DFT results

formula; symmetry; method; average volume per atom [Å³ per atom]
monoclinic Hf4Te23 (hafnium telluride); C2/m; r2SCAN+D4; 35.5